First-principles data

compound & space group & case & theory & remark & result \\
\hline
Ni$_{5}$In$_{3}$ & Cmmm, orthorhombic & - & DFT (r2SCAN) & doubtful: the average over energy may be far from the value at the Fermi level itself, and can even change the other way & density of states within about 0.4 eV of the Fermi level 0.555 states/eV per atom \\
Ti$_{5}$MoZn$_{4}$ & P4/mmm, tetragonal & neutral Mo-on-Ti antisite (site 3 of 3), supercell of 40 atoms & hybrid DFT (HSE06) & - & density of states within about 0.4 eV of the Fermi level 0.495 states/eV per atom \\
LaIr$_{2}$CoAl$_{4}$ & R-3m, rhombohedral & Ir-site Fe, sublattice concentration 1/8 & hybrid DFT (HSE06) & - & density of states within about 0.4 eV of the Fermi level 0.322 states/eV per atom \\
Ca$_{2}$Pt$_{3}$CuAs$_{4}$ & C222, orthorhombic & As-site Pb (site 2 of 3), sublattice concentration 1/12 & HISS & - & density of states within about 0.4 eV of the Fermi level 0.291 states/eV per atom \\
TaSe2 & P-6m2 & Pt substituting for Ta (site 3 of 3), 25% Pt & optB88-vdW & - & density of states within about 0.4 eV of the Fermi level 0.701 states/eV per atom \\
BaZn$_{2}$AlGe & I4mm, tetragonal & neutral missing Ge atom, supercell of 25 atoms & BEEF-vdW & - & density of states within about 0.4 eV of the Fermi level 0.368 states/eV per atom \\
Ag2InNiF8 & P2/m & neutral F vacancy (next to 1 In and 1 Ni), 24-atom cell & rVV10 & - & density of states within about 0.4 eV of the Fermi level 0.418 states/eV per atom; spin polarisation near the Fermi level -6.79 %; net spin moment of the cell 3.72 μB; largest spin moment on one atom 1.682 μB \\
Hf$_{4}$CuZn & P4/mcc, tetragonal & neutral missing Cu atom, supercell of 24 atoms & r2SCAN+D3(BJ) & - & density of states within about 0.4 eV of the Fermi level 0.949 states/eV per atom \\
ε-FeSi-type nickel monosilicide & - & Ni-site Mg, sublattice concentration 1/16 & DFT (LDA) & - & density of states within about 0.4 eV of the Fermi level 0.406 states/eV per atom \\
Au5Zn4Al & P4/mmm & Ag substituting for Zn (next to 1 Al, 8 Au and 5 Zn), 1 in 16 & DFT-PBEsol & - & density of states within about 0.4 eV of the Fermi level 0.231 states/eV per atom \\
Sc$_{3}$Ru$_{2}$Cu & P4/mmm, tetragonal & - & TASK & - & density of states within about 0.4 eV of the Fermi level 0.488 states/eV per atom \\
NbW$_{3}$Si$_{8}$ & P4/mmm, tetragonal & Si-site Sb (site 4 of 4), sublattice concentration 1/32 & optB88-vdW & - & density of states within about 0.4 eV of the Fermi level 0.203 states/eV per atom \\
SnTiNb$_{2}$S$_{8}$ & C2, monoclinic & Sn-site Bi, sublattice concentration 1/4 & GFN1-xTB (tight binding) & - & density of states within about 0.4 eV of the Fermi level 1.083 states/eV per atom \\
La$_{3}$Ga & P6$_{3}$/mmc, hexagonal & Ga-site Si, sublattice concentration 1/6 & MS1 & - & density of states within about 0.4 eV of the Fermi level 0.979 states/eV per atom \\
CaRh$_{2}$GaSi & I4mm, tetragonal & Si-site As, sublattice concentration 1/5 & DFT-PBEsol & - & density of states within about 0.4 eV of the Fermi level 0.388 states/eV per atom \\
ordered Zr$_{3}$In$_{0.25}$Al$_{0.75}$ & P4/mmm, tetragonal & neutral missing Zr atom (site 3 of 5), supercell of 32 atoms & SOGGA & - & density of states within about 0.4 eV of the Fermi level 0.937 states/eV per atom \\
Sc3PtGa2Al3 & P-62m & neutral Al interstitial, 27-atom cell & DFT (r2SCAN) & - & density of states within about 0.4 eV of the Fermi level 0.361 states/eV per atom \\
CaIr2Al9 & P6/mmm & - & DFT-PBEsol & - & density of states within about 0.4 eV of the Fermi level 0.218 states/eV per atom; shear modulus (Hill average) 49.64 GPa; Young's modulus (Hill average) 125.3 GPa; elastic constant C11 174.8 GPa; elastic constant C12 84.45 GPa; elastic constant C13 50.03 GPa \\
Nb$_{2}$BAs & P6$_{3}$/mmc, hexagonal & As-site P, sublattice concentration 1/8 & hybrid DFT (HSE06) & - & density of states within about 0.4 eV of the Fermi level 0.230 states/eV per atom \\
CaZrCu2 & P4/mmm & - & vdW-DF2 & - & density of states within about 0.4 eV of the Fermi level 0.828 states/eV per atom \\
L12 TaCo$_{3}$ & Pm-3m, cubic & Ta-site Al, sublattice concentration 1/8 & HISS & - & density of states within about 0.4 eV of the Fermi level 0.231 states/eV per atom \\
Ti3Ta2NbRu6 & P4mm & Zr substituting for Ta (site 2 of 2), 1 in 4 & hybrid DFT (HSE06) & - & density of states within about 0.4 eV of the Fermi level 0.573 states/eV per atom \\
Sc$_{2}$Ti$_{2}$N$_{3}$ & P-1, triclinic & N-site S (next to 3 Sc and 3 Ti), sublattice concentration 1/15 & DFT (r2SCAN) & - & density of states within about 0.4 eV of the Fermi level 0.391 states/eV per atom \\
Ti$_{3}$TaCo$_{8}$ & P-4m2, tetragonal & Ti-site Mo (next to 12 Co, 2 Ta and 2 Ti), sublattice concentration 1/6 & DFT (r2SCAN) & doubtful & density of states within about 0.4 eV of the Fermi level 1.067 states/eV per atom; spin polarisation near the Fermi level -19.74 %; net spin moment of the cell 20.8 μB; largest spin moment on one atom 1.575 μB \\